{"compound": "Al5TiHfSi", "space_group": "Pmm2", "method": "r²SCAN", "volume [Å³ per atom]": 15.8}